- reaction Ru(cymene)(tmm)* → Ru(cyclo[C(C(CH3)2)CHCHC(CH3)CHCH])(tmm)* + H* on Ru(0001) precovered with 1.9 tmm per nm², 1.59 nm² cell, cymene: p-cymene, tmm: trimethylenemethane: rev-vdW-DF2 (remark: this method missed its lab check on clean surfaces' barriers; the barrier may be too high, as the path starts above the reactants' lowest state; it binds differently on the clean surface) ΔΔE_TS (covered − clean, each vs. gas phase) 1.60 eV
- H₂* dissociation to 2 H* on Ir(111) + 2.5 Me-amd/nm², 1.61 nm² cell, Me-amd: N,N'-dimethylacetamidinate: r2SCAN+rVV10//rev-vdW-DF2 (remark: the same calculation in rev-vdW-DF2 missed its lab check on clean surfaces' barriers; the saddle is mainly another motion than the bond's breaking; the clean surface's cell may differ in width; the clean surface's value is doubtful) ΔΔE_TS (covered − clean, each vs. gas phase) 0.16 eV
- the reaction Ru(tmm)(CO)3* → Ru(tmm)(CO)2* + CO* on Al-terminated RuAl(100) precovered with 1.9 tmm per nm², 1.61 nm² cell, tmm: trimethylenemethane: RPBE//rev-vdW-DF2 (remark: it binds differently on the clean surface) ΔΔE_TS (covered − clean, each vs. gas phase) 0.38 eV
- the reaction Co(iPr-amd)2* → Co(CH3CH(CH3)NC(CH3)NC(CH3)CH3)(iPr-amd)* + H* on Co/Si-terminated CoSi(100) precovered with 5.1 Cl per nm², 1.56 nm² cell, iPr-amd: N,N'-diisopropylacetamidinate: rev-vdW-DF2 (remark: this method missed its lab check on clean surfaces' barriers; it binds differently on the clean surface) ΔΔE_TS (covered − clean, each vs. gas phase) 2.92 eV
- reaction Rh(Me-amd)(CO)2* + H* → Rh(CO)2* + HMe-amd* on Rh(111) precovered with 10.2 H per nm², 1.57 nm² cell, HMe-amd: N,N'-dimethylacetamidine, Me-amd: N,N'-dimethylacetamidinate: RPBE//rev-vdW-DF2 (remark: the barrier may be far too high, as the path may not begin at the reactant's lowest pose; DFT didn't follow the whole path; the clean surface's cell may differ in width) ΔΔE_TS (covered − clean, each vs. gas phase) 0.47 eV
- the reaction Ni(iPr-dad)2* → Ni(CH3CH(CH3)NCHCHNC(CH3)CH3)(iPr-dad)* + H* on Al/Ni-terminated NiAl(110) precovered with 21.9 Ni per nm², 1.64 nm² cell, iPr-dad: 1,4-diisopropyl-1,4-diazabutadiene: r2SCAN+rVV10//rev-vdW-DF2 (remark: the same calculation in rev-vdW-DF2 missed its lab check on clean surfaces' barriers; may include the slab's own magnetism; it binds differently on the clean surface) ΔΔE_TS (covered − clean, each vs. gas phase) -1.54 eV
- the reaction SiCl4* → SiCl3* + Cl* on Si-terminated Mo3Si(110) precovered with 8.9 Si per nm², 1.35 nm² cell: r2SCAN+rVV10//rev-vdW-DF2 (remark: the same calculation in rev-vdW-DF2 missed its lab check on clean surfaces' barriers; the clean surface's value is doubtful; it binds differently on the clean surface) ΔΔE_TS (covered − clean, each vs. gas phase) 0.85 eV
- reaction Mo(CH2CHCH2)Cp(CO)2* + O* → Mo(CH2CHCH)Cp(CO)2* + OH* on Mo(110) precovered with 9.1 O per nm², 1.75 nm² cell: r2SCAN+rVV10//rev-vdW-DF2 (remark: the same calculation in rev-vdW-DF2 missed its lab check on clean surfaces' barriers; the layer rearranges into a higher form than its reference, and a lower one may exist; the clean surface's cell may differ in width; it binds differently on the clean surface) ΔΔE_TS (covered − clean, each vs. gas phase) 2.14 eV
- decomposition of WOCl₄* to WOCl₃* + Cl* over silicon-terminated tetragonal WSi₂(112) with preadsorbed oxygen (12.1 atoms/nm²), 1.24 nm² cell: optB88-vdW//rev-vdW-DF2 (remark: the same calculation in rev-vdW-DF2 missed its lab check on clean surfaces' barriers; the barrier may be far too high, as the path may not begin at the reactant's lowest pose; the surface itself rearranges; the layer rearranges into a higher form than its reference, and a lower one may exist; may include a further rebuilding of the surface; a lower path, on which other bonds change too, may exist; it binds differently on the clean surface; the clean surface's value is doubtful) ΔΔE_TS (covered − clean, each vs. gas phase) 2.17 eV
- the reaction Co(tmeda)Cl2* → Co(CH3N(CH2)CH2CH2N(CH3)CH3)Cl2* + H* on Si-terminated CoSi2(111) precovered with 6.1 Co per nm², 1.49 nm² cell, tmeda: tetramethylethylenediamine: optB88-vdW//rev-vdW-DF2 (remark: the same calculation in rev-vdW-DF2 missed its lab check on clean surfaces' barriers; the barrier may be too high, as the path starts above the reactants' lowest state; the clean surface was searched harder than the layer; the clean surface's value is doubtful; it binds differently on the clean surface) ΔΔE_TS (covered − clean, each vs. gas phase) -0.67 eV